According to r2SCAN, an Al dopant on a Si site paired with the C self-interstitial in 4H-SiC (4H polytype, charge 0, Cs symmetry, local vibrational mode: the 2nd highest of 2, in a phonon gap) (remark: its lab check passed, but had no case like this) has a ¹²C→¹³C isotope shift of the harmonic frequency for the defect's C atom of -6.1 cm⁻¹.